monoclinic O2Zr (P2_1/c), La substituting for Zr next to Cl substituting for O | HSE06 (remark: the host may rearrange around Cl_O(+3); the host may rearrange around La_Zr(+2)) | binding energy (positive if they attract) (Fermi level at the host's own trapped hole's level): 0.80 eV
Li8N2Te (I4_1md), vanadium substituting for Li, site 8b, x/a = 0, y/b = 0.15, z/c = 0.18 | HSE06 | transition level above valence band (+4/+3): 0.39 eV | transition level below conduction band (+4/+3): 2.99 eV | transition level above valence band (+3/+2): 0.99 eV | transition level below conduction band (+3/+2): 2.39 eV | transition level above valence band (+2/+1): 1.93 eV | transition level below conduction band (+2/+1): 1.46 eV